wurtzite ZnO (P63mc), Ru on Zn's site, charge 0, spin 2, about Cs symmetry, nucleus: Zn with 4 O at 1.96 to 1.97 Å, 3.15 Å from the atom with the most spin, mean of 2 alike | HSE (remark: the isotropic part lacks core polarization) | smallest-magnitude principal value of the ⁶⁷Zn hyperfine tensor: -0.64 MHz | principal component of A(⁶⁷Zn) with the second-largest absolute value: -0.87 MHz | principal component of A(⁶⁷Zn) with the largest absolute value: -1.42 MHz